Ba2LaCu5S6 (No. 12) was studied in r²SCAN, where its maximum phonon wavenumber equals 380 cm^-1, its maximum ω_LO(Γ) equals 380 cm^-1, its DOS-weighted average phonon frequency ω_av equals 159 cm^-1, its θ_D (from mean phonon frequency) equals 305 K, its maximum phonon gap equals 33 cm^-1 and its energy of zero-point lattice vibrations equals 29.6 meV atom⁻¹. BiSbTe3 (P21/m) was studied in r2SCAN+rVV10, where its maximum phonon wavenumber equals 172 cm^-1, its maximum ω_LO(Γ) equals 171 cm^-1, its DOS-weighted average phonon frequency ω_av equals 83 cm^-1, its θ_D (from mean phonon frequency) equals 159 K, its maximum phonon gap equals 0 cm^-1 and its energy of zero-point lattice vibrations equals 15.4 meV atom⁻¹. Within r²SCAN, Na2S2O8 (P-1) is found to have a maximum phonon wavenumber of 1334 cm^-1, a maximum ω_LO(Γ) of 1334 cm^-1, a DOS-weighted average phonon frequency ω_av of 477 cm^-1, a θ_D (from mean phonon frequency) of 915 K, a maximum phonon gap of 198 cm^-1 and an energy of zero-point lattice vibrations of 88.7 meV atom⁻¹. BaSr2Sb2 (No. 164) was studied in r2SCAN+rVV10, where its maximum phonon wavenumber equals 162 cm^-1, its maximum ω_LO(Γ) equals 162 cm^-1, its DOS-weighted average phonon frequency ω_av equals 92 cm^-1, its θ_D (from mean phonon frequency) equals 176 K, its maximum phonon gap equals 0 cm^-1 and its energy of zero-point lattice vibrations equals 17.0 meV atom⁻¹. Within r2SCAN+rVV10, Y2Te2S (No. 72) (remark: may be too low, without LO-TO splitting) is found to have a maximum phonon wavenumber of 351 cm^-1. SrP3 (No. 12) was studied in r²SCAN (remark: may be too low, without LO-TO splitting), where its maximum phonon wavenumber equals 447 cm^-1. Rb2NaMoF6 (Fm-3m) was studied in r2SCAN+U, where its maximum phonon wavenumber equals 537 cm^-1, its DOS-weighted average phonon frequency ω_av equals 212 cm^-1, its θ_D (from mean phonon frequency) equals 406 K, its maximum phonon gap equals 167 cm^-1, its energy of zero-point lattice vibrations equals 39.4 meV atom⁻¹ and its specific heat at constant volume at 298 K equals 0.551 J g⁻¹ K⁻¹. Gd2HfO5 (C2/c) was studied in r²SCAN, where its maximum phonon wavenumber equals 713 cm^-1, its DOS-weighted average phonon frequency ω_av equals 305 cm^-1, its θ_D (from mean phonon frequency) equals 585 K, its maximum phonon gap equals 11 cm^-1, its energy of zero-point lattice vibrations equals 56.7 meV atom⁻¹ and its specific heat at constant volume at 298 K equals 0.282 J g⁻¹ K⁻¹. Ca3Ga3NbSi2O14 (P321) was studied in r²SCAN, where its maximum phonon wavenumber equals 1040 cm^-1, its maximum ω_LO(Γ) equals 1037 cm^-1, its DOS-weighted average phonon frequency ω_av equals 407 cm^-1, its θ_D (from mean phonon frequency) equals 781 K, its maximum phonon gap equals 69 cm^-1 and its energy of zero-point lattice vibrations equals 75.7 meV atom⁻¹. Within r²SCAN, AgPtO2 (No. 10) is found to have a maximum phonon wavenumber of 665 cm^-1, a maximum ω_LO(Γ) of 665 cm^-1, a DOS-weighted average phonon frequency ω_av of 318 cm^-1, a θ_D (from mean phonon frequency) of 611 K, a maximum phonon gap of 0 cm^-1 and an energy of zero-point lattice vibrations of 59.2 meV atom⁻¹. pyrochlore La2Sn2O7 was studied in r²SCAN, where its maximum phonon wavenumber equals 703 cm^-1, its DOS-weighted average phonon frequency ω_av equals 324 cm^-1, its θ_D (from mean phonon frequency) equals 621 K, its maximum phonon gap equals 57 cm^-1, its energy of zero-point lattice vibrations equals 60.2 meV atom⁻¹ and its specific heat at constant volume at 298 K equals 0.349 J g⁻¹ K⁻¹. Within r2SCAN+rVV10, Li2Sn(OH)6·2H2O (No. 14) is found to have a maximum phonon wavenumber of 3546 cm^-1, a maximum ω_LO(Γ) of 3546 cm^-1, a DOS-weighted average phonon frequency ω_av of 1011 cm^-1, a θ_D (from mean phonon frequency) of 1939 K, a maximum phonon gap of 1330 cm^-1 and an energy of zero-point lattice vibrations of 188.0 meV atom⁻¹. Within r2SCAN+U, TaVO4 (I41md) is found to have a maximum phonon wavenumber of 853 cm^-1, a DOS-weighted average phonon frequency ω_av of 375 cm^-1, a θ_D (from mean phonon frequency) of 719 K, a maximum phonon gap of 14 cm^-1, an energy of zero-point lattice vibrations of 69.7 meV atom⁻¹ and a specific heat at constant volume at 298 K of 0.380 J g⁻¹ K⁻¹. Within r²SCAN, SrAl2SiO6 (No. 15) is found to have a maximum phonon wavenumber of 1137 cm^-1 and a maximum ω_LO(Γ) of 1137 cm^-1. Within r²SCAN, TaNbO5 (Cc) is found to have a maximum phonon wavenumber of 1001 cm^-1, a maximum ω_LO(Γ) of 1001 cm^-1, a DOS-weighted average phonon frequency ω_av of 374 cm^-1, a θ_D (from mean phonon frequency) of 718 K, a maximum phonon gap of 119 cm^-1 and an energy of zero-point lattice vibrations of 69.6 meV atom⁻¹. Within r²SCAN, Rb4PbO4 (No. 2) is found to have a maximum phonon wavenumber of 565 cm^-1, a maximum ω_LO(Γ) of 565 cm^-1, a DOS-weighted average phonon frequency ω_av of 182 cm^-1, a θ_D (from mean phonon frequency) of 349 K, a maximum phonon gap of 187 cm^-1 and an energy of zero-point lattice vibrations of 33.9 meV atom⁻¹. Ba2MnO4 (No. 139) was studied in r2SCAN+U, where its maximum phonon wavenumber equals 645 cm^-1, its maximum ω_LO(Γ) equals 563 cm^-1, its DOS-weighted average phonon frequency ω_av equals 276 cm^-1, its θ_D (from mean phonon frequency) equals 530 K, its maximum phonon gap equals 0 cm^-1 and its energy of zero-point lattice vibrations equals 51.4 meV atom⁻¹. Within r²SCAN, ordered Cd0.2Zn0.8O (No. 119) is found to have a maximum phonon wavenumber of 547 cm^-1, a DOS-weighted average phonon frequency ω_av of 303 cm^-1, a θ_D (from mean phonon frequency) of 582 K, a maximum phonon gap of 92 cm^-1, an energy of zero-point lattice vibrations of 56.4 meV atom⁻¹ and a specific heat at constant volume at 298 K of 0.446 J g⁻¹ K⁻¹. Within r2SCAN+U, MnTi2F9 (No. 12) (remark: has imaginary modes; may be too low, without LO-TO splitting) is found to have a maximum phonon wavenumber of 689 cm^-1. Within r2SCAN+rVV10, Mg2SiSe4 (No. 121) is found to have a maximum phonon wavenumber of 461 cm^-1, a maximum ω_LO(Γ) of 461 cm^-1, a DOS-weighted average phonon frequency ω_av of 203 cm^-1, a θ_D (from mean phonon frequency) of 390 K, a maximum phonon gap of 55 cm^-1 and an energy of zero-point lattice vibrations of 37.8 meV atom⁻¹. Within r²SCAN, SmRuAsO (No. 129) is found to have a maximum phonon wavenumber of 544 cm^-1, a DOS-weighted average phonon frequency ω_av of 230 cm^-1, a θ_D (from mean phonon frequency) of 441 K, a maximum phonon gap of 37 cm^-1, an energy of zero-point lattice vibrations of 42.8 meV atom⁻¹ and a specific heat at constant volume at 298 K of 0.258 J g⁻¹ K⁻¹. Within r2SCAN+rVV10, BiAl2Te4 (P4/nnc) is found to have a maximum phonon wavenumber of 371 cm^-1, a DOS-weighted average phonon frequency ω_av of 145 cm^-1, a θ_D (from mean phonon frequency) of 279 K, a maximum phonon gap of 110 cm^-1, an energy of zero-point lattice vibrations of 27.0 meV atom⁻¹ and a specific heat at constant volume at 298 K of 0.213 J g⁻¹ K⁻¹. SmScSi (I4/mmm) was studied in r²SCAN, where its maximum phonon wavenumber equals 285 cm^-1, its DOS-weighted average phonon frequency ω_av equals 169 cm^-1, its θ_D (from mean phonon frequency) equals 325 K, its maximum phonon gap equals 0 cm^-1, its energy of zero-point lattice vibrations equals 31.5 meV atom⁻¹ and its specific heat at constant volume at 298 K equals 0.314 J g⁻¹ K⁻¹. Within r²SCAN, CaIrO4 (P21) (remark: may be too low, without LO-TO splitting) is found to have a maximum phonon wavenumber of 773 cm^-1.